| Compound | Symmetry | Case | Functional | Remark | Surface energy [J/m2] |
|---|---|---|---|---|---|
| Cs₂Tl₃Cl₅ | C2/m | (100)-oriented surface, 20.0 Å thin film | r2SCAN | - | 0.23 |
| orthorhombic YFeO₃ | Pnma | (001)-oriented surface, 7.7 Å thin film | PET-OMat-S (machine-learned potential) | - | 1.24 |
| TaCu5 | P4/mmm | (110) surface, 7.7 Å film | PBEsol | - | 2.06 |
| Sc₃Ir₂Sn | P4/mmm | (101)-oriented surface, 9.0 Å thin film | PBEsol | - | 1.78 |
| Pt2PdIn4 | R-3m | (10-11) surface, 3.6 Å film | PET-OMAD-S (machine-learned potential) | - | 0.81 |
| δ-Pd₂Al₃ | - | (10-10)-oriented surface, 10.9 Å thin film | r2SCAN+rVV10 | - | 2.15 |
| MnAuO3 | P21/m | (100) surface, 8.9 Å film | HSE06 | not the ground state; doubtful: it includes the strain energy of another functional's geometry | 1.39 |
| In₄AlP₄As | I-4m2 | (100)-oriented surface, 6.2 Å thin film | r2SCAN | - | 0.79 |
| BaMgAg | Pnma | (001) surface, 17.9 Å film | rev-vdW-DF2 | doubtful: it includes the strain energy of another functional's geometry | 0.62 |
| Zr₂ZnIn | Pmmm | (110)-oriented surface, 9.9 Å thin film | PBEsol | - | 1.58 |
| Sr₃Bi₂ | P-3m1 | (11-20)-oriented surface, 14.1 Å thin film | r2SCAN | - | 0.54 |
| PtCu₃ | R-3m | (11-20)-oriented surface, 6.6 Å thin film | MACE-MPA-0 (machine-learned potential) | - | 1.63 |
| CoCr₂Te₄ | C2/m | (110)-oriented surface, 11.2 Å thin film | MACE-MPA-0 (machine-learned potential) | - | 0.48 |
| HfNb₂B₄ | Immm | (100)-oriented surface, 7.9 Å thin film | r2SCAN | - | 3.41 |
| InSbSe₂ | R-3m | (11-20)-oriented surface, 18.7 Å thin film | PET-OMAD-S (machine-learned potential) | - | 0.37 |
| Sr2Ta2O7 | C2/m | (110) surface, 16.7 Å film | HSE06 | - | 0.56 |
| Na₂CrF₄ | P2₁/c | (010)-oriented surface, 18.7 Å thin film | MACE-MPA-0 (machine-learned potential) | - | 0.40 |
| Ta₃W₂Ru | P4/mmm | (110)-oriented surface, 4.5 Å thin film | PET-OMAD-S (machine-learned potential) | - | 2.88 |
| LiErS₂ | R-3m | (11-20)-oriented surface, 3.9 Å thin film | PBEsol+SOC | doubtful | 0.78 |
| Rh₄Co | R-3m | (11-20)-oriented surface, 5.3 Å thin film | PBEsol | - | 2.87 |
| SrAu₄ZnIn | I-4m2 | (100)-oriented surface, 3.5 Å thin film | HISS | doubtful: it includes the strain energy of another functional's geometry | 0.95 |
| In₂Al₃P₅ | R3m | (11-20)-oriented surface, 8.0 Å thin film | optB88-vdW | doubtful: it includes the strain energy of another functional's geometry | 0.87 |
| ScTi₄Rh₅ | P4/mmm | (110)-oriented surface, 8.4 Å thin film | HSE06 | doubtful: it includes the strain energy of another functional's geometry | 1.81 |
| RhNiP | P-62m | (10-10) surface, 20.4 Å film | PBEsol | - | 1.81 |